r²SCAN predicts that a neutral Nb vacancy defect (site 2 of 3) in TaNb₅C₃ (#146) (supercell of 36 atoms) has an electronic density of states near the Fermi level (within about 0.4 eV) of 0.491 states/eV per atom.